Computed values

At the DFT-PBEsol level, LaBiIn$_{2}$O$_{6}$ [P$\bar{3}$m1] (-1.6% biaxial strain in the (0001) plane) shows a (0001) out-of-plane strain of 1.996 %.
According to DFT-PBEsol, Zn$_{5}$SSe$_{4}$ [R3m] (+0.5% biaxial strain in the (0001) plane) has a (0001) out-of-plane strain of -0.325 %.
At the DFT-PBE level, Cd$_{2}$HgS$_{2}$Se [P3m1] (+0.8% biaxial strain in the (0001) plane) shows a (0001) out-of-plane strain of -0.678 %.
At the PBE+D3(BJ) level, Ti$_{2}$Sn$_{3}$S$_{5}$Se$_{5}$ [P3m1] (+1.5% biaxial strain in the (0001) plane) shows a (0001) out-of-plane strain of -1.143 %.